r2SCAN+rVV10 gives a freestanding (111)-oriented HfO2 thin film 5 cation layers thick, cut from the ferroelectric orthorhombic Pca2_1 phase (polar axis c, with 1 × (O replaced by 2 Cl) on each face per 45 Å² cell) (remark: not checked against measurements; includes the effect of the field from its faces' net charge) an excess normal force per unit width per face along the 7.11 Å cell edge (positive in tension) of 0.78 N/m, a half the slab's total excess 2D stress perpendicular to the 7.11 Å lattice vector (tensile positive) of 2.25 N/m and an excess shear stress abs(σ_12) per slab surface (axis 1 along the 7.11 Å lattice vector) of 0.08 N/m. harmonic transition-state theory on rev-vdW-DF2 predicts that Al(C2H5)2F* dissociation into Al(C2H5)F* and C2H5* on the Al/Ir-terminated IrAl(110) surface (remark: this method missed its lab check on barriers) has a log10 k_fwd (s⁻¹) at 200 °C of 11.3, a log10 k_fwd (s⁻¹) at 300 °C of 11.6, a log10 k_fwd (s⁻¹) at 400 °C of 11.8, a log10 k_b (s⁻¹ per site, unit coverages) at 300 °C of 8.0 and a log10 of the fraction of gas-phase collisions with the surface that lead to reaction at 300 °C of 0.0. r2SCAN+rVV10//rev-vdW-DF2 predicts that NH(ads) + O(ads) → OH(ads) + N(ads) on Co/Si-terminated CoSi(100) (remark: not checked against measurements; the energy of spin polarization is rev-vdW-DF2's; the slab's lower magnetic state isn't used) has a reaction energy with each species adsorbed separately of 0.34 eV. r2SCAN on HSE06 geometries gives Co substituting for Si in 4H-SiC (4H polytype, charge 0, spin 1/2, on the hexagonal site of Si, about Cs symmetry, nucleus: Si with 4 C at 1.88 to 1.90 Å, 3.06 Å from the atom with the most spin, mean of 4 alike) (remark: may be spin-contaminated) an atomic spin population (Voronoi partitioning) of 0.002 electrons. transition-state theory with Eckart tunneling on PW6B95-D3(BJ)//ωB97X-D3(BJ) gives the gas-phase protolysis IrF6 + HN(CH3)2 → Ir(N(CH3)2)F5 + HF (remark: the same calculation in ωB97M-V missed its lab check on rates; needs a change of spin, so may be far slower; strong spin-orbit coupling is left out) a log10 of the second-order rate constant (cm^3 molecule^-1 s^-1) for the S = 3/2 pathway at 100 °C in the infinite-pressure limit of -14.8, a log10 of the second-order rate constant (cm^3 molecule^-1 s^-1) for the S = 3/2 pathway at 200 °C in the infinite-pressure limit of -14.3, a log10 of the second-order rate constant (cm^3 molecule^-1 s^-1) for the S = 3/2 pathway at 300 °C in the infinite-pressure limit of -13.9 and a log10 of the second-order rate constant (cm^3 molecule^-1 s^-1) for the S = 3/2 pathway at 400 °C in the infinite-pressure limit of -13.6. LAK on r2SCAN geometries predicts that an O atom (neighbours Ga at 1.94 Å (which has 5 O), Zn at 2.00 Å (4 O), Zn at 2.00 Å (4 O), Ga at 2.05 Å (4 O); 2.39 Å from the defect) at interstitial H (charge -1; as H on metal; nearest metals Ga at 1.7 Å, Zn at 1.9 Å, Ga at 2.4 Å, Ga at 2.6 Å and Ga at 3.2 Å) in a-InGaZnO4 (cooling rate 3 K/ps) (remark: such values missed their lab check; a learned potential made the glass; usually not the lowest form at this charge) has a nuclear quadrupole coupling constant C_Q of ¹⁷O of 1.86 MHz and an EFG asymmetry parameter η of 0.84. HSE06 gives a Ge substitutional next to Fe in an interstitial position in diamond cubic Si in Fd-3m, cubic (charge +1, spin 3/2, about Cs symmetry, nucleus: Si with 4 Si at 2.36 to 2.42 Å and 1 Fe at 2.71 Å, 2.71 Å from the atom with the most spin, mean of 2 alike) an atomic spin population (Voronoi partitioning) of 0.010 electrons, a local s-channel spin population (PAW-sphere projection) of 0.002 electrons, a PAW-sphere p spin population of the atom of 0.004 electrons and a d-orbital spin population in the atom's PAW sphere of 0.001 electrons. transition-state theory on PBE0-D3(BJ) predicts that the gas-phase reaction SnH3(NCO) → SnH2 + HNCO (remark: not checked against measurements) has a log10 of the high-pressure-limit rate constant in s⁻¹ at 200 °C of -9.3, a log10 of the high-pressure-limit rate constant in s⁻¹ at 300 °C of -5.3 and a log10 of the high-pressure-limit rate constant in s⁻¹ at 400 °C of -2.5. scalar-relativistic ωB97M-V gives a free pair of neutral potassium and iodine atoms (lowest electronic state found, relative to the separate atoms) (remark: not checked against measurements) an energy relative to the separated atoms at R = 0.6 Å of 1026.5 eV, an energy relative to the separated atoms at R = 0.7 Å of 617.8 eV, an energy relative to the separated atoms at R = 0.8 Å of 397.9 eV, an energy relative to the separated atoms at R = 0.9 Å of 267.6 eV, an energy relative to the separated atoms at R = 1 Å of 185.3 eV and an energy relative to the separated atoms at R = 1.1 Å of 129.6 eV. harmonic transition-state theory on r2SCAN+rVV10//rev-vdW-DF2 gives the reaction Al(CH3O)* → Al* + CH3O* on Al-terminated Al3Ta(110) (remark: the same calculation in rev-vdW-DF2 missed its lab check on barriers; no saddle, as the path falls straight to the products) a log10 k_fwd (s⁻¹) at 200 °C of 9.0, a log10 k_fwd (s⁻¹) at 300 °C of 9.7, a log10 k_fwd (s⁻¹) at 400 °C of 10.2 and a log10 k_b (s⁻¹ per site, unit coverages) at 300 °C of 6.7. r2SCAN+rVV10 predicts that tetragonal (P42/nmc) ZrO2 doped with 3.12 at.% Ge (cation basis) (stress-free, one quasi-random Zr31GeO64 cell) (remark: not checked against measurements) has a K_VRH of 193 GPa and a shear modulus (Voigt–Reuss–Hill average) of 74 GPa. ωB97M-V//ωB97X-D3(BJ) gives the gas-phase dissociation SiH2(OMe) → SiH(OMe) + H (remark: not checked against measurements) a 0 K bond dissociation energy of 2.17 eV. r2SCAN+rVV10 predicts that a free-standing (001) film of 2 cation layers cut from tetragonal (P42/nmc) ZrO2 (indexed on a 3.6 × 3.6 × 5.2 Å cell, in-plane lattice relaxed, with areas as cut, bare) (remark: not checked against measurements) has a CN_eff (cation layer 1 from the surface, two-face average) of 4.9. rev-vdW-DF2 predicts that the reaction Ir(CH2CHCHCH2)Cp(g) + N2H4(g) → Ir(s) + 9/2 C2H2(g) + 3 H2(g) + N2(g) (remark: this method missed its lab check, putting depositions too far uphill) has a reaction energy (electronic) of 8.65 eV, a reaction free energy at 200 °C with each gas at 1 bar of 2.93 eV, a reaction free energy at 300 °C with each gas at 1 bar of 1.96 eV and a reaction free energy at 400 °C with each gas at 1 bar of 0.97 eV. transition-state theory on optB88-vdW//r2SCAN+rVV10 predicts that the reaction Ru(cymene)(chd) → Ru(cymene)* + chd (Ru(cymene)(chd) = (1,3-cyclohexadiene)(p-cymene)ruthenium) on amorphous WO3 with 4.1 × 10¹⁴ OH/cm² (model of W native oxide) (1.46 nm² cell, gas at 10 Pa) (remark: r2SCAN+rVV10 missed its lab check on sticking probabilities; a lower path may exist; an electron probably moves on adsorption; an upper limit; from a constrained structure, not a true saddle; one patch of a glass that a learned potential made; the adsorbed molecule is an ion; with estimated vibrations) has an Arrhenius parameter E_a for the rate constant from the adsorbed state at 250 °C of 1.74 eV and a log k (base 10, k in s⁻¹) for the surface reaction from the adsorbed state at 250 °C of -3.2. ωB97M-V//ωB97X-D3(BJ) predicts that the gas-phase dissociative ionization e⁻ + Me2SO → CH3SO + CH3⁺ + 2 e⁻ (parent molecule: dimethyl sulfoxide) (remark: not checked against measurements) has a minimum energy thermochemically required for the reaction at 0 K of 11.96 eV. PBEsol gives Y substituting for Ga in zinc-blende GaAs (neutral) (remark: from a small supercell, whose images affect the defect strongly) an isotropic on-site force constant of Y of 9.8 eV/Å². r2SCAN predicts that migration of the F interstitial in α-Al2O3 (path: the lowest for long-range travel within one plane, charge +1) (remark: a rival form or path lies close; not checked against measurements) has a migration volume ΔV_m = ∂E_m/∂P of -1.2 Å^3, a ∂E_m/∂ε_biax in the (001) plane, tensile strain positive of 48 meV/%, a minimum strain derivative of the migration barrier over orientations, uniaxial stress along [100] (tensile strain positive) of -38 meV/% and a largest (most positive) strain coefficient of the migration energy among orientations, under uniaxial tension along [100] of 58 meV/%. r2SCAN predicts that a Zn atom (neighbours O at 1.97, 1.98, 2.15 and 2.20 Å; nearest metal In at 3.06 Å; 2.03 Å from the defect) at an O vacancy (charge +1; the missing O was bonded to 3 In and 1 Zn; nearest metals Zn at 2.0 Å, In at 2.1 Å, In at 2.6 Å, In at 3.1 Å and Zn at 3.6 Å) in amorphous In-Ga-Zn oxide (In:Ga:Zn = 4:2:3) (remark: not checked against measurements; a learned potential made the glass; it may ionize in a larger cell; the isotropic part lacks core polarization; this form is never the stable one in HSE06) has an isotropic ⁶⁷Zn hyperfine coupling constant of 79.9 MHz, a ⁶⁷Zn hyperfine principal value (smallest in magnitude) of 77.5 MHz, a ⁶⁷Zn hyperfine principal value (intermediate in magnitude) of 78.4 MHz and a principal ⁶⁷Zn HFCC (largest in magnitude) of 83.8 MHz. ωB97M-V/SMD//B3LYP-D4 gives the aqueous cleavage of the B-O bond of B(OH)2-OPO(OH)2 (a cluster model of borophosphosilicate glass) by HF with H3O⁺ (3 further explicit waters, etchant at 1 mol/L, its parts already together, associative path) (remark: this method missed its lab check) a gas-phase electronic term ΔE‡_gas of the Gibbs energy of activation at 25 °C of -34.9 kJ mol⁻¹, a continuum solvation contribution to the Gibbs energy of activation at 25 °C of -7.7 kJ mol⁻¹, a ΔZPE‡ at 25 °C of 16.4 kJ mol⁻¹, a thermal enthalpy correction to ΔG‡ (excluding ZPE) at 25 °C of -2.0 kJ mol⁻¹ and a −TΔS‡ at 25 °C of 59.8 kJ mol⁻¹. RPBE//rev-vdW-DF2 predicts that the reaction Si2H6* → SiH3SiH2* + H* on Si-terminated tetragonal MoSi2(112) precovered with 19.4 Mo per nm² (1.24 nm² cell) (remark: the surface itself rearranges; the layer rearranges into a lower form than its reference; only an estimate, as no saddle converged; it binds differently on the clean surface) has a ΔE_TS relative to the clean surface (gas-phase reference for both) of -3.32 eV. ωB97X-D3(BJ) gives the gas-phase reaction Al(CH3CH(CH3)O)(CH3)2 + Si(OH)(OSiH3)3 → Al(OSi(OSiH3)3)(CH3CH(CH3)O)(CH3) + CH4 (second reactant: a molecular model of a lone silanol; surface modeled: silica) a length of the reacting Al–C bond in the first reactant of 1.95 angstrom, a Mayer bond order of the reacting Al-C bond in the first reactant of 1.08, a Hirshfeld stockholder charge of the first reactant's aluminum atom of 0.61 e, a separation between the H and O atoms of the second reactant's reacting bond of 0.96 angstrom and a H-O Mayer BO (reacting bond, reactant 2) of 0.93. ωB97X-D3(BJ) gives the gas-phase protolysis Rh(C2H4)2Cp + HCOOH → Rh(C2H4)2(HCOO) + CpH a change in entropy from reactants to products at 298 K and 1 bar of 5.6 J/(mol K) and a zero-point energy correction to the reaction enthalpy of -4.7 kJ mol⁻¹. CCSD(T)//ωB97X-D3(BJ) predicts that the gas-phase ion-pair formation e⁻ + 1-C6H12 → CH3CH2CHCH2CHCH2⁺ + H⁻ + e⁻ (parent molecule: 1-hexene) (remark: not checked against measurements) has a minimum energy thermochemically required for the reaction at 0 K of 10.23 eV.